Calculations on orthorhombic Cs2AgNbS4 (010) (space group Fddd, #70) (10.6 Å slab) with HISS+SOC yield a computed min. direct gap of 2.853 eV.
With r²SCAN, we obtain for neutral antisite Ir on the La sublattice (Ir_La) in tetragonal LaIr2Ga2 (space group P4/nmm, #129) (30-atom cell, μ_i = μ_i(pure element)) a formation energy of 5.57 eV.